Compound & Symmetry & Case & Functional & Remark & Result \\
\hline
Se3 Sr2 & P$\bar{1}$ & - & r²SCAN & - & cell volume per atom 30.2 Å³ per atom \\
Al3 Co1 Ir1 Ni1 Zr3 & P$\bar{6}$ & +1.2% biaxial strain in the (0001) plane & SevenNet-0 (machine-learned potential) & - & total energy per atom referenced to zero strain 0.520 meV/atom; half-trace of the in-plane stress tensor (compression negative) 0.401 GPa \\
MgZn3Se4 & P-43m & - & evGW0@r²SCAN & - & calculated band gap 3.20 eV \\
Fe2CoAl2Ga2 & Fmmm & -4.5% biaxial strain in the (001) plane, other dimensions held & AM05 & - & DOS within ~0.2 eV of E$_F$ 0.427 states/eV per atom \\
MoPtCo & P21/m & - & MACE-MPA-0 (machine-learned potential) & - & cell volume per atom 13.8 Å³ per atom \\
Al2 O6 Sr3 & I4/mmm & -1.2% biaxial strain in the (100) plane & SevenNet-0 (machine-learned potential) & - & total energy per atom referenced to zero strain 2.067 meV/atom; half-trace of the in-plane stress tensor (compression negative) -2.120 GPa \\
Ca1 Cr1 O6 Sn1 Sr1 & F$\bar{4}$3m & - & GAM & - & DOS within ~0.2 eV of E$_F$ 0.442 states/eV per atom; spin polarization P close to the Fermi level 100 %; highest spin magnetic moment among all atomic sites 2.216 μB \\
Cl6 Mg2 Pb1 & P$\bar{3}$1m & +1.5% biaxial strain in the (0001) plane & HSE & - & strain perpendicular to the (0001) plane -1.811 % \\
As1 Co1 Cu1 & P4/nmm & - & r²SCAN & - & net magnetization 0.19 Bohr magnetons per atom \\
Cd1 Cu2 S3 Se1 Sn1 & Cc & - & PET-OMAD-S (machine-learned potential) & - & enthalpy of formation -0.34 eV per atom \\
Ba2 Ni2 Pd2 Sb3 & I$\bar{4}$m2 & - & HSE & - & DOS within ~0.2 eV of E$_F$ 0.412 states/eV per atom \\
cubic double perovskite Sr2WCdO6 & Fm-3m & - & r²SCAN+D3(BJ) & doubtful & hole effective mass m$_h$* harmonically averaged over directions 0.618 m_0 \\
In1 Mg1 Ni1 Rh1 & F$\bar{4}$3m & - & GGA-PBEsol & - & bulk modulus B 139 GPa \\
Ga6 Ni1 Sr1 & P4/mmm & - & MACE-MPA-0 (machine-learned potential) & - & enthalpy of formation -0.39 eV per atom \\
In1 Sb2 Sn1 & Cmmm & - & rMS-RPBEl & - & DOS within ~0.4 eV of E$_F$ 0.514 states/eV per atom \\
Ge1 S1 Sn1 Te1 & Pm & -1.5% uniaxial strain along [010] & vdW-DF-C09 & - & hole effective mass m$_h$* harmonically averaged over directions 0.292 m_0 \\
Pt5 Sb1 Sc1 & P4/mmm & at 3 GPa & r²SCAN & - & a-axis length 4.001 Å; cell parameter along the c axis 7.450 Å; density 15.90 g cm⁻³; mean distance to the closest neighbouring atom 2.707 Å; smallest first-neighbour distance of scandium 2.796 Å; longest center-to-vertex distance in the Sc coordination polyhedron 2.829 Å \\
rock-salt YN & Fm-3m & - & PET-OMat-S (machine-learned potential) & without LO-TO splitting & ω$_{max}$(Γ) 168 cm-1 \\
Pt4SeS5Te2 & P1 & - & PET-OMAD-S (machine-learned potential) & doubtful: it includes the strain energy of another functional's geometry & enthalpy of formation -0.38 eV per atom \\
B2 O6 Pt1 Sr1 & R$\bar{3}$ & -2.4% biaxial strain in the (0001) plane & HSE & - & a-axis length 4.739 Å; cell parameter along the c axis 17.43 Å; density 5.882 g cm⁻³; mean distance to the closest neighbouring atom 1.543 Å; smallest first-neighbour distance of platinum 1.989 Å; longest center-to-vertex distance in the Pt coordination polyhedron 1.989 Å \\
C6 Ga5 Tl3 & Pm & - & HSE & doubtful: it includes the strain energy of another functional's geometry & enthalpy of formation 1.06 eV per atom \\
Ag1 Al1 & Cmcm & - & r²SCAN & - & density 6.700 g cm⁻³; mean distance to the closest neighbouring atom 2.621 Å; a-axis length 2.984 Å; cell parameter along the c axis 4.290 Å; average distance from the Ag site to its 11 nearest neighbors 2.828 Å \\
C3 Lu1 Ti3 & Cc & - & SevenNet-l3i5 (machine-learned potential) & - & cell volume per atom 12.7 Å³ per atom \\
Ga1 H1 Na1 P1 & P6$_3$mc & - & SevenNet-l3i5 (machine-learned potential) & - & bulk modulus B 43 GPa \\
LiBrF6 & R-3m & - & GGA-PBEsol & doubtful & cell parameter along the c axis 14.88 Å; average distance from the Li site to its 12 nearest neighbors 2.986 Å \\
Mg3Cd2ZnSe6 & P3m1 & on the lattice of Mg3Cd2ZnS6 & M06-SX & - & calculated band gap 2.67 eV \\
Ag1 Cu1 Ga2 O4 & P$\bar{6}$m2 & - & GW (G0W0@PBE) & - & calculated band gap 1.17 eV \\
Mg1 P2 Pb1 & I$\bar{4}$2d & - & GGA-PBEsol & - & electron effective mass m* 0.06 m_0 \\
Bi1 Cd2 Cs4 Mg2 Sb3 & Fmm2 & at 1.5 GPa & PBE0 & - & calculated smallest direct gap 1.438 eV \\
Mn1 Ni1 Rh1 Zn1 & Pmmm & - & DFT-LDA & - & lowest zone-center optical phonon frequency (negative if imaginary) 99.75 cm-1 \\
C$_{28}$H$_{12}$F$_4$N$_4$O$_2$S$_2$ & P$\bar{1}$ & - & HSEsol & - & calculated smallest direct gap 0.756 eV \\
Co1 Ni2 & C2/m & -3% uniaxial strain along [010] & GGA-PBEsol & - & longest center-to-vertex distance in the Ni coordination polyhedron 2.505 Å; average lateral strain 1.165 % \\